MgZnSe2 (Pmn21) | DFT-HSE06 | D_calc: 4.168 g/cm3 | mean distance to the closest neighbouring atom: 2.492 angstrom
In3Ga4AlAs8 (Pm, no. 6) | DFT-HSE06 | strong optical absorption onset E_onset at 10 μm⁻¹: 2.512 eV | spectral reflectance at 589 nm: 32.40 % | real refractive index (589 nm): 3.623 | absorption index k at 589 nm: 0.256 | real refractive index (193 nm): 1.585 | absorption index k at 193 nm: 2.851
RuPt4NiAl4 (Amm2, no. 38) | DFT-r2SCAN | net magnetic moment μ: 0.06 μB per atom
Ni5GeS2 (I4/mmm, no. 139) | DFT (LDA) | computed energy band gap: 0.00 eV